Computed values

* TiZnY2O6 (#14): DFT (r2SCAN) electric field gradient (EFG) V_zz at titanium nuclei 1.41 ×10²¹ V/m², titanium electric field gradient (EFG) asymmetry parameter 0.89, magnitude of the Ti quadrupole coupling constant 8.41 MHz, highest NQR transition frequency for Ti 1.65 MHz
* W2FeRh9 (P4/mmm): DFT (r2SCAN) electric field gradient (EFG) V_zz at iron nuclei 0.95 ×10²¹ V/m², iron electric field gradient (EFG) asymmetry parameter 0.52
* BiSnIn2 (#123): r2SCAN+rVV10 electric field gradient (EFG) V_zz at indium nuclei -3.21 ×10²¹ V/m², indium electric field gradient (EFG) asymmetry parameter 0.22, magnitude of the In quadrupole coupling constant 59.9 MHz, highest NQR transition frequency for In 9.94 MHz, electric field gradient (EFG) V_zz at tin nuclei -4.94 ×10²¹ V/m², tin electric field gradient (EFG) asymmetry parameter 0.00
* Ni4ZnAl3 (P4/mmm): DFT (r2SCAN) electric field gradient (EFG) V_zz at zinc nuclei -0.24 ×10²¹ V/m², zinc electric field gradient (EFG) asymmetry parameter 0.00, magnitude of the Zn quadrupole coupling constant 0.703 MHz, highest NQR transition frequency for Zn 0.211 MHz
* Pb2AuBr6 (P21/c): r2SCAN+rVV10 electric field gradient (EFG) V_zz at lead nuclei -10.4 ×10²¹ V/m², lead electric field gradient (EFG) asymmetry parameter 0.25
* Rh2FeSi (Cmcm): DFT (r2SCAN) electric field gradient (EFG) V_zz at rhodium nuclei -1.81 ×10²¹ V/m², rhodium electric field gradient (EFG) asymmetry parameter 0.97, electric field gradient (EFG) V_zz at iron nuclei 4.01 ×10²¹ V/m², iron electric field gradient (EFG) asymmetry parameter 0.55, electric field gradient (EFG) V_zz at silicon nuclei -3.99 ×10²¹ V/m², silicon electric field gradient (EFG) asymmetry parameter 0.84
* ScV2Ni9 (P4/mmm): DFT (r2SCAN) electric field gradient (EFG) V_zz at scandium nuclei -0.17 ×10²¹ V/m², scandium electric field gradient (EFG) asymmetry parameter 0.00, magnitude of the Sc quadrupole coupling constant 0.887 MHz, highest NQR transition frequency for Sc 0.190 MHz, electric field gradient (EFG) V_zz at vanadium nuclei 0.51 ×10²¹ V/m², vanadium electric field gradient (EFG) asymmetry parameter 0.00
* EuPdSbO6 (P-31c): DFT (r2SCAN) electric field gradient (EFG) V_zz at antimony nuclei 5.19 ×10²¹ V/m², antimony electric field gradient (EFG) asymmetry parameter 0.09, magnitude of the Sb quadrupole coupling constant 68.2 MHz, highest NQR transition frequency for Sb 20.4 MHz, electric field gradient (EFG) V_zz at oxygen nuclei -11.8 ×10²¹ V/m², oxygen electric field gradient (EFG) asymmetry parameter 0.65
* NpAgNaBr6 (#163): r2SCAN+U electric field gradient (EFG) V_zz at bromine nuclei 15.0 ×10²¹ V/m², bromine electric field gradient (EFG) asymmetry parameter 0.70, magnitude of the Br quadrupole coupling constant 112 MHz, highest NQR transition frequency for Br 60.5 MHz
* Ca[B(OH)4]2 (calcium tetrahydroxyborate) (#2): r2SCAN+rVV10 electric field gradient (EFG) V_zz at calcium nuclei 0.47 ×10²¹ V/m², calcium electric field gradient (EFG) asymmetry parameter 0.79, magnitude of the Ca quadrupole coupling constant 0.466 MHz, highest NQR transition frequency for Ca 0.093 MHz
* FeK5O4 (#61): r2SCAN+U electric field gradient (EFG) V_zz at iron nuclei -0.76 ×10²¹ V/m², iron electric field gradient (EFG) asymmetry parameter 0.27
* MnAgSe2 (#164): DFT (r2SCAN) electric field gradient (EFG) V_zz at silver nuclei -0.94 ×10²¹ V/m², silver electric field gradient (EFG) asymmetry parameter 0.08, electric field gradient (EFG) V_zz at manganese nuclei 0.55 ×10²¹ V/m², manganese electric field gradient (EFG) asymmetry parameter 0.12, magnitude of the Mn quadrupole coupling constant 4.40 MHz, highest NQR transition frequency for Mn 1.32 MHz
* RhRu5V6 (#12): DFT (r2SCAN) electric field gradient (EFG) V_zz at rhodium nuclei 3.48 ×10²¹ V/m², rhodium electric field gradient (EFG) asymmetry parameter 0.33
* Sn3LaS6 (#11): r2SCAN+rVV10 electric field gradient (EFG) V_zz at lanthanum nuclei 5.35 ×10²¹ V/m², lanthanum electric field gradient (EFG) asymmetry parameter 0.45, magnitude of the La quadrupole coupling constant 26.6 MHz, highest NQR transition frequency for La 5.59 MHz
* NaFrS (#129): r2SCAN+rVV10 electric field gradient (EFG) V_zz at francium nuclei 2.76 ×10²¹ V/m², francium electric field gradient (EFG) asymmetry parameter 0.00, electric field gradient (EFG) V_zz at sodium nuclei 0.53 ×10²¹ V/m², sodium electric field gradient (EFG) asymmetry parameter 0.00, magnitude of the Na quadrupole coupling constant 1.32 MHz, highest NQR transition frequency for Na 0.662 MHz
* Ni9Sc2Sr (#166): DFT (r2SCAN) electric field gradient (EFG) V_zz at strontium nuclei 4.11 ×10²¹ V/m², strontium electric field gradient (EFG) asymmetry parameter 0.00, magnitude of the Sr quadrupole coupling constant 30.3 MHz, highest NQR transition frequency for Sr 5.06 MHz, electric field gradient (EFG) V_zz at scandium nuclei 0.90 ×10²¹ V/m², scandium electric field gradient (EFG) asymmetry parameter 0.00
* Na2AuBi (Cmcm): r2SCAN+rVV10 electric field gradient (EFG) V_zz at sodium nuclei -0.40 ×10²¹ V/m², sodium electric field gradient (EFG) asymmetry parameter 0.26, magnitude of the Na quadrupole coupling constant 1.01 MHz, highest NQR transition frequency for Na 0.510 MHz, electric field gradient (EFG) V_zz at bismuth nuclei -38.6 ×10²¹ V/m², bismuth electric field gradient (EFG) asymmetry parameter 0.63
* Zn5Pt6Fe (#71): DFT (r2SCAN) electric field gradient (EFG) V_zz at iron nuclei -1.27 ×10²¹ V/m², iron electric field gradient (EFG) asymmetry parameter 0.39
* Ba8MgAu2 (C2/m): DFT (r2SCAN) electric field gradient (EFG) V_zz at magnesium nuclei -0.90 ×10²¹ V/m², magnesium electric field gradient (EFG) asymmetry parameter 0.50, magnitude of the Mg quadrupole coupling constant 4.35 MHz, highest NQR transition frequency for Mg 1.25 MHz
* Ca2LiAtO6 (#148): DFT (r2SCAN) electric field gradient (EFG) V_zz at lithium nuclei 0.036 ×10²¹ V/m², lithium electric field gradient (EFG) asymmetry parameter 0.00, magnitude of the Li quadrupole coupling constant 0.034 MHz, highest NQR transition frequency for Li 0.017 MHz, electric field gradient (EFG) V_zz at calcium nuclei 4.02 ×10²¹ V/m², calcium electric field gradient (EFG) asymmetry parameter 0.00
* PaI3Br (#12): r2SCAN+rVV10 electric field gradient (EFG) V_zz at bromine nuclei -13.8 ×10²¹ V/m², bromine electric field gradient (EFG) asymmetry parameter 0.37, magnitude of the Br quadrupole coupling constant 103 MHz, highest NQR transition frequency for Br 52.6 MHz
* AcN2O6Br (#15): DFT (r2SCAN) electric field gradient (EFG) V_zz at bromine nuclei 17.0 ×10²¹ V/m², bromine electric field gradient (EFG) asymmetry parameter 0.03, magnitude of the Br quadrupole coupling constant 127 MHz, highest NQR transition frequency for Br 63.3 MHz
* RaIn2I8 (C2/m): r2SCAN+rVV10 electric field gradient (EFG) V_zz at radium nuclei -14.6 ×10²¹ V/m², radium electric field gradient (EFG) asymmetry parameter 0.56, electric field gradient (EFG) V_zz at indium nuclei -4.96 ×10²¹ V/m², indium electric field gradient (EFG) asymmetry parameter 0.48, magnitude of the In quadrupole coupling constant 92.5 MHz, highest NQR transition frequency for In 15.1 MHz
* CrTa (#194): DFT (r2SCAN) electric field gradient (EFG) V_zz at chromium nuclei 1.33 ×10²¹ V/m², chromium electric field gradient (EFG) asymmetry parameter 0.29, magnitude of the Cr quadrupole coupling constant 4.83 MHz, highest NQR transition frequency for Cr 2.45 MHz
* FrMgAlF6 (Imma): DFT (r2SCAN) electric field gradient (EFG) V_zz at francium nuclei 1.87 ×10²¹ V/m², francium electric field gradient (EFG) asymmetry parameter 0.00, electric field gradient (EFG) V_zz at magnesium nuclei -1.24 ×10²¹ V/m², magnesium electric field gradient (EFG) asymmetry parameter 0.17, magnitude of the Mg quadrupole coupling constant 5.96 MHz, highest NQR transition frequency for Mg 1.78 MHz
* Cd2KSbBr8 (#10): r2SCAN+rVV10 electric field gradient (EFG) V_zz at potassium nuclei -0.33 ×10²¹ V/m², potassium electric field gradient (EFG) asymmetry parameter 0.90, magnitude of the K quadrupole coupling constant 0.487 MHz, highest NQR transition frequency for K 0.274 MHz, electric field gradient (EFG) V_zz at cadmium nuclei -1.93 ×10²¹ V/m², cadmium electric field gradient (EFG) asymmetry parameter 0.65
* TeOF2 (#29): r2SCAN+rVV10 electric field gradient (EFG) V_zz at tellurium nuclei -52.3 ×10²¹ V/m², tellurium electric field gradient (EFG) asymmetry parameter 0.19, electric field gradient (EFG) V_zz at oxygen nuclei 11.8 ×10²¹ V/m², oxygen electric field gradient (EFG) asymmetry parameter 0.42, magnitude of the O quadrupole coupling constant 7.28 MHz, highest NQR transition frequency for O 2.11 MHz
* PdNi2As (#63): DFT (r2SCAN) electric field gradient (EFG) V_zz at nickel nuclei -2.46 ×10²¹ V/m², nickel electric field gradient (EFG) asymmetry parameter 0.14, magnitude of the Ni quadrupole coupling constant 9.62 MHz, highest NQR transition frequency for Ni 4.83 MHz, electric field gradient (EFG) V_zz at arsenic nuclei -5.02 ×10²¹ V/m², arsenic electric field gradient (EFG) asymmetry parameter 0.86
* WO3 (tungstic oxide) (#19): DFT (r2SCAN) electric field gradient (EFG) V_zz at tungsten nuclei 17.6 ×10²¹ V/m², tungsten electric field gradient (EFG) asymmetry parameter 0.33
* NpPb2Na3S6 (#12): DFT (r2SCAN) electric field gradient (EFG) V_zz at lead nuclei 1.61 ×10²¹ V/m², lead electric field gradient (EFG) asymmetry parameter 0.29
* PaK3Se8 (#121): r2SCAN+rVV10 electric field gradient (EFG) V_zz at protactinium nuclei -17.2 ×10²¹ V/m², protactinium electric field gradient (EFG) asymmetry parameter 0.00
* Pt5Pd (#65): DFT (r2SCAN) electric field gradient (EFG) V_zz at palladium nuclei -1.17 ×10²¹ V/m², palladium electric field gradient (EFG) asymmetry parameter 0.88, magnitude of the Pd quadrupole coupling constant 18.7 MHz, highest NQR transition frequency for Pd 5.05 MHz